First-principles data

crystal & space group & system & experimental value & functional & remark & result \\
\hline
corundum-type V2O3 & R-3c & +1% uniaxial strain along [11-20] & unstrained V2O3 (R-3c): ordered moment 1.2 μB (for V) & HSE06 & - & highest spin moment of any atom 1.898 Bohr magnetons \\
monoclinic AgNiI₄ & C2 & - & - & SOGGA11 & - & highest spin moment of any atom 1.222 Bohr magnetons \\
hexagonal BaFe₄O₇ & P6₃/m & uniaxial [1-100] strain of +2.25%, laterally clamped & - & HSE12 & not the ground state & highest spin moment of any atom 4.259 Bohr magnetons \\
monoclinic H₄FeO₂Br₂ & C2/m & udud magnetic order & - & LDA & - & highest spin moment of any atom 3.481 Bohr magnetons; energy relative to the FM-initialized state 2.795 meV per Fe atom \\